First-principles data

- Y2ScAlO6 (space group No. 187), -0.5% biaxial strain in the (0001) plane: MACE-MPA-0 (machine-learned potential) (remark: without LO-TO splitting) highest optical phonon frequency at Γ 805 1/cm
- ScCoSi (space group Pnma), -2.25% uniaxial strain along [100]: PBEsol strain energy 3.952 meV/atom, axial stress under uniaxial loading (tensile positive) -4.090 GPa
- ZrTiNi2Si4 (space group Pm): PET-OMat-S (machine-learned potential) (remark: without LO-TO splitting) highest optical phonon frequency at Γ 410 1/cm
- SrTi2HfO6 (space group No. 155), at 6 GPa: r2SCAN density of states within about 0.2 eV of the Fermi energy 0.297 states/eV per atom, spin polarization around the Fermi energy 75.51 %, maximum site-projected spin moment 0.553 Bohr magnetons
- Ti2SiGe3 (space group No. 21), -1% biaxial strain in the (001) plane: PBEsol (remark: doubtful: the average over energy may be far from the value at the Fermi level itself, and can even change the other way) density of states within about 0.4 eV of the Fermi energy 0.358 states/eV per atom
- LuInGa2O6 (space group Cm): PBEsol atomic volume 12.1 Å³/atom
- fluorite-type chromium dihydride, on the lattice of VH2: MACE-MPA-0 (machine-learned potential) Hill shear modulus 63.10 GPa, E_Hill 137.1 GPa, elastic tensor component C11 158.2 GPa, elastic tensor component C12 3.86 GPa, elastic tensor component C44 55.14 GPa, Poisson's ratio (Voigt–Reuss–Hill average) 0.087
- TiMo2ReS8 (space group No. 156): PBE+D3(BJ) net magnetic moment μ 0.05 Bohr magnetons per atom